We ran MACE-MPA-0 (machine-learned potential) on Rb2K3AgO2Te [Pmm2, No. 25] ((100) biaxial strain, ε∥ = +3%, ε⊥ = 0) and found that its ΔE vs. the undeformed cell is 9.173 meV per atom and its average in-plane normal stress (+ tensile, − compressive) is 1.375 GPa.
We ran LDA+U on EuSb2O4I [P4/mmm, No. 123] and found that its average volume per atom is 16.7 A^3/atom.